First-principles data

Task: estimate the DFT (r2SCAN) result for MgZnSe2 in No. 156 (+4.5% [0001] uniaxial strain).
Answer: calculated band gap 2.05 eV

Task: estimate the r2SCAN+D4 result for C6FI2N3O6 in No. 5 (pressurized to 1 GPa).
Answer: calculated band gap 1.98 eV

Q: What does hybrid DFT (HSE06) give for SrTaBr7 in No. 11 (remark: doubtful: the cells may differ in a second way, such as a distortion that only some of them made, so their differences needn't come from the stated change)?
A: The calculated band gap is 2.26 eV.

Q: What does hybrid DFT (HSE06) give for Ca6Si2NF in No. 225?
A: The calculated band gap is 0.69 eV.

Task: estimate the hybrid DFT (HSE06) result for HfGe2 in P6/mmm.
Answer: calculated band gap 0.00 eV
Measurements on HfGe2 (Cmcm) find a band gap of 0 eV (a metal, no gap).

Task: estimate the DFT-PBEsol result for TiWNi2Si2 in No. 11 (pressurized to 2.5 GPa).
Answer: calculated band gap 0.00 eV

Q: What does PBEsol+DMFT give for Li2NbO3 in No. 71?
A: The calculated band gap is 0.00 eV.

Q: What does rSCAN give for BaBF5 in No. 31?
A: The calculated band gap is 8.66 eV.